Calculated properties

| crystal | symmetry | method | result |
|---|---|---|---|
| K3TlBi2Se6 | C2/m | r2SCAN+rVV10 | band centre from the valence band top (filled shells, Bi 6s) -9.65 eV; electrons per atom (filled shells, Bi 6p) 2.2; electrons per atom (filled shells, Se 4p) 4.8; band centre from the valence band top (filled shells, Se 4p) -1.50 eV |
| FeNi4Al | C2/m | DFT (r2SCAN) | resistivity times mean free path along worst axis 22.0 ×10⁻¹⁶ Ω m² |
| Cu(SO4)2 | C2/m | r2SCAN+rVV10 | energy of formation -0.99 eV/atom |
| SrZnTi2O6 | C2/c | r2SCAN + spin-orbit coupling | valence spin splitting 0.00 meV; valence spin splitting coefficient α 0.00 eV Å; conduction spin splitting 0.00 meV; conduction spin splitting coefficient α 0.00 eV Å |
| Ti3V2Sb(PO4)6 | R3 | r2SCAN+U | energy above hull 68 meV/atom; density 3.48 g/cm³; formation energy with spin-orbit coupling -2.600 eV/atom |
| Ca2ScIn3 | Cmmm | DFT (r2SCAN) | electrons per atom (filled shells, Sc 3d) 1.8; band centre from the Fermi level (filled shells, Sc 3d) -1.62 eV; electrons per atom (filled shells, In 5s) 1.4; band centre from the Fermi level (filled shells, In 5s) -5.55 eV; electrons per atom (filled shells, In 5p) 2.6; band centre from the Fermi level (filled shells, In 5p) -2.00 eV |
| Sc5Co4Pd | P4/mmm | DFT (r2SCAN) | log moment slope with log volume 1.96; hydrostatic bulk modulus 104 GPa |
| C7H14ClNS2Sn | P-1 | r2SCAN+rVV10 shifted to the HSE06 gap | onset of direct absorption at 1 per μm 4.64 eV; computed onset above band gap 0.09 eV; onset of direct absorption at 10 per μm 4.69 eV; direct absorption at 589 nm 0.00 per μm; efficiency of an ideal solar cell 0.5 μm thick by direct absorption 0.0 % |
| CaAgSn2 | P4/mmm | DFT (r2SCAN) | interband ε2 (0.5 eV) 68; interband ε2 (0.75 eV) 66; interband ε2 (1 eV) 33; interband ε2 (1.25 eV) 25; interband ε2 (1.5 eV) 19; interband ε2 (2 eV) 15 |
| ScRh6SiAs3 | P-6m2 | DFT (r2SCAN) | mean Bader charge (Sc) 1.68 e; mean Bader charge (Rh) -0.35 e; mean Bader charge (Si) 0.82 e; mean Bader charge (As) -0.14 e |
| HgIn4I2Cl2 | C2/m | r2SCAN + spin-orbit coupling | valence spin splitting 0.00 meV; valence spin splitting coefficient α 0.00 eV Å; conduction spin splitting 0.00 meV; conduction spin splitting coefficient α 0.00 eV Å |
| C10H6B2N4F4 | C2/m | r2SCAN+rVV10 | electrons per atom (filled shells, N 2p) 3.3; band centre from the valence band top (filled shells, N 2p) -6.06 eV; electrons per atom (filled shells, F 2p) 5.5; band centre from the valence band top (filled shells, F 2p) -4.64 eV |